monoclinic HfO2 (P2_1/c), S–H defect pair (S(O)–H(i)), on the O site with 3 Hf neighbours at a mean 2.08 Å, net spin 1 μB at charge 0 and 0 μB at charge -1
functional: DFT-HSE06
remark: one charge is never the lowest (negative U)
transition level above valence band (0/-1): 2.77 eV
transition level below conduction band (0/-1): 2.95 eV

hexagonal La2O3, Fe atom occupying a La lattice site (FeLa), net spin 4 μB at charge -1 and 3 μB at charge -2
functional: DFT-r2SCAN
remark: it has rearranged away from the named sites; this method missed its lab check
transition level above valence band (-1/-2): 3.56 eV
transition level below conduction band (-1/-2): 0.67 eV

cubic SrTiO3 (Pm-3m), interstitial Mn
functional: r²SCAN with HSE06 band edges
remark: a lower state may be missing; less sure for a partly filled d or f shell; the host's gap is unsure
transition level above valence band (+4/+3): 0.72 eV
transition level below conduction band (+4/+3): 2.61 eV
transition level above valence band (+3/+2): 2.30 eV
transition level below conduction band (+3/+2): 1.03 eV

ordered In0.25Al0.75As (P-43m), Na interstitial (Na(i)), an ordered alloy
functional: r²SCAN with HSE06 band edges + a hydrogenic model with r²SCAN's band mass
remark: a lower state may be missing
transition level above valence band (+1/0): 2.10 eV
transition level below conduction band (+1/0): 0.05 eV